{"formula": "Cu occupying Si sites at the (211) twin boundary of C11b WSi₂", "case": "solute coverage of one atom per 0.85 nm²", "xc": "RPBE", "remark": "not checked against measurements", "segregation energy at the most stable site, relative to a substitutional site in bulk WSi₂ (negative = favorable segregation) [eV]": -0.33}